Simulation summary

compound	symmetry	theory	result
Mn3Cr3Se8	R-3m	r²SCAN	volume 21.8 Å³/atom
La2Pt4CuGe3	P-4m2	r²SCAN	electrons per atom (filled shells, La 5d) 2.1; band centre from the Fermi level (filled shells, La 5d) -2.81 eV; electrons per atom (filled shells, La 4f) 0.2; band centre from the Fermi level (filled shells, La 4f) -2.19 eV; electrons per atom (filled shells, Pt 5d) 9.0; band centre from the Fermi level (filled shells, Pt 5d) -3.71 eV
NaCdZr2F11	C2/m	HSE06	theoretical band gap 8.27 eV
LaPtAuAl2	P4/nmm	r²SCAN	states at Fermi level with spin-orbit coupling 0.60 per eV per atom
GaW4S8	F-43m	r²SCAN	energy of formation -0.78 eV/atom
TlScSeS	R3m	r2SCAN+rVV10	distance to the next valence band 0.63 eV
C5H10N3O4P	P-1	r2SCAN+rVV10	nearest neighbours (H–O) 1.01 Å; nearest neighbours (H–N) 1.02 Å; nearest neighbours (C–H) 1.08 Å; nearest neighbours (C–N) 1.32 Å; nearest neighbours (P–O) 1.51 Å
Y2MgMnO6	C2/m	r2SCAN+U shifted to the HSE06 gap	refractive index at 589 nm (along b) 2.17; refractive index at 589 nm (nearly perpendicular to the bc plane) 2.19; refractive index at 589 nm (at 8° from c) 2.21
LiSGaF (LiSrGaF6)	P-31c	r²SCAN	bulk over shear modulus 2.18; longitudinal sound speed 5.10 km/s; transverse sound speed 2.72 km/s; mean sound speed 3.04 km/s; Debye temperature 383 K; minimum lattice thermal conductivity 1.0 W/(m K)
MgIrCl6	C2	r2SCAN+rVV10	electrons per atom (filled shells, Ir 5d) 7.1; band centre from the Fermi level (filled shells, Ir 5d) -3.02 eV; electrons per atom (filled shells, Cl 3p) 5.4; band centre from the Fermi level (filled shells, Cl 3p) -2.80 eV
Ba5In2Al3Sn	P-6m2	r²SCAN	plasma frequency 2.23 eV; rms Fermi velocity 4.57 ×10⁵ m/s; resistivity times mean free path 49.5 ×10⁻¹⁶ Ω m²; lowest plasma frequency 1.98 eV; highest plasma frequency 2.34 eV; resistivity times mean free path along best axis 45.4 ×10⁻¹⁶ Ω m²
Y3PdO	Cmcm	r²SCAN	energy of formation -1.61 eV/atom
MgV2O4	Pbcm	r2SCAN+U	mean electron mass 6.40 m_e
Na3TiV2Te6	C2/m	r2SCAN+rVV10	site moments (Ti) 0.22 μB; site moments (V) 2.30 μB
Ca5Zn4Al	P4/mmm	r²SCAN	energy of formation -0.23 eV/atom
PbPuV2O8	C2/m	r2SCAN+U	site moments (Pu) 3.52 μB